Calculated properties

Within DFT-r2SCAN, ScAg4 intermetallic (space group I4/m) is found to have a states at the Fermi level per eV per atom of its element (Sc 3d) of 0.94 and a states at the Fermi level per eV per atom of its element (Ag 4d) of 0.032.